Crystal, System, Method, Remark, Result
hydroxylated anatase TiO₂(001) surface (4.7 terminal OH/nm²), "O atom (bonded to C, and to Ti of the surface) of intact adsorbed butanal, coverage = 0.78/nm2", r2SCAN ΔSCF on r2SCAN+rVV10 geometries, "the real surface's full reconstruction is left out; at best metastable, as a reacted form is lower; a bond of the surface opens", "O 1s core-level binding energy (CLBE, from the surface's pre-adsorption vacuum level, aligned to one measured peak) 536.98 eV; XPS chemical shift of O 1s from the substrate component 1.33 eV; initial-state part of BE(O 1s) − BE(substrate O 1s) 0.35 eV; final-state component of the O 1s CLS (referenced to the substrate line) 0.98 eV"
"initially bare Ru(10-10), after adsorbing 17.4 Cl per nm²", "reaction HCl(g) → Cl(surface) + 1/2 H2(g), 0.92 nm² cell", r2SCAN+rVV10, "this method missed its lab check; a rebuilt layer, which a real surface needn't reach; its electronic state is in doubt; r2SCAN+rVV10's magnetism here may be an artefact", mean reaction energy between zero coverage and this coverage -0.63 eV